DFT results

* AgScV2Te4 [P21/m]: HSE06 computed minimum vertical gap between the valence and conduction bands 1.51 eV